Simulation summary

Crystal	Space group	Method	Remark	ΔE_mix vs. Pm-3n Nb3W and Pm-3n Mo3W [meV per atom]
WMoNb2	Ama2, #40	vdW-DF3-opt1	doubtful: it includes the strain energy of another functional's geometry	-18.46